Q: What does transition-state theory on r2SCAN+rVV10 give for the reaction [C4H9S]* + WCl5 → Cl* + [C4H9S]WCl4 at a full inhibitor layer of butanethiol (bound by BuSH → C4H9S* + ½ H2; 5.6 per nm²) on clean TiN(100) surface (supercell area 1.78 nm², p$_{gas}$ = 10 Pa) (remark: not checked against measurements; from a constrained structure, not a true saddle; in the adsorbed product the ligand only bridges to the surface; other bonds change too; the reference layer relaxed to a lower form; the top is only an upper limit; the top may be a constrained point on the way into the layer; with estimated vibrations)?
A: The decadic logarithm of the reverse reaction rate constant, k in s⁻¹, at 400 °C is 0.0.

Task: estimate the transition-state theory on r2SCAN+rVV10 result for the reaction Ru(tmm)(CO)3 → Ru(tmm)(CO)2* + CO* (Ru(tmm)(CO)3 = tricarbonyl(trimethylenemethane)ruthenium) at a full inhibitor layer of hexafluoroacetylacetone (enol) (bound by Hhfac → C5HO2F6* + ½ H2; 2.7 per nm²), less one molecule per cell, on bare Cu(111) (1.48 nm² cell, gas at 10 Pa) (remark: not checked against measurements; the inhibitors move aside, over an unknown barrier; with estimated vibrations).
Answer: decadic logarithm of the reverse reaction rate constant, k in s⁻¹, at 250 °C 6.2

Q: What does transition-state theory on r2SCAN+rVV10 give for the reaction MoCl5 → MoCl4* + Cl* at a full inhibitor layer of octylphosphonic acid (bound by OctPO3H2 → PC8H18O3* + ½ H2; 5.4 per nm²) on pristine W(110) (supercell area 1.48 nm², p$_{gas}$ = 10 Pa) (remark: not checked against measurements; an inhibitor lifts off the surface, over an unknown barrier; each molecule is taken to wait as the bound ion; from a constrained structure, not a true saddle; includes a rearrangement of the surface; the inhibitors move aside, over an unknown barrier; the top may be a constrained point on the way into the layer; with estimated vibrations)?
A: The decadic logarithm of the reverse reaction rate constant, k in s⁻¹, at 400 °C is -5.3 and the log10 of the reactive sticking probability at 400 °C is -10.2.

Q: What does transition-state theory on r2SCAN+rVV10 give for the reaction C4H7O2* → C4H7O* + O* at a full inhibitor layer of butanoic acid (bound by nPrCOOH → C4H7O2* + ½ H2; 6.3 per nm²) on bare Ru(0001) (1.57 nm² cell) (remark: this method missed its lab check on layers' densities and losses; the products may lie far above their lowest places; with estimated vibrations)?
A: The decadic logarithm of the reverse reaction rate constant, k in s⁻¹, at 250 °C is 8.8.

Q: What does transition-state theory on r2SCAN+rVV10 give for the reaction O-H* + MoO2Cl2 → O-MoO2Cl* + HCl at a full inhibitor layer of 3-hexyne (bound by hexyne + H* → C6H11*; 2.5 per nm²), less one molecule per cell, on amorphous HfO$_{2}$ with 6.7 OH/nm² (supercell area 1.19 nm², p$_{gas}$ = 10 Pa) (remark: not checked against measurements; from a constrained structure, not a true saddle; one patch of a glass that a learned potential made; with estimated vibrations)?
A: The decadic logarithm of the reverse reaction rate constant, k in s⁻¹, at 400 °C is 11.9 and the log10 of the reactive sticking probability at 400 °C is 0.0.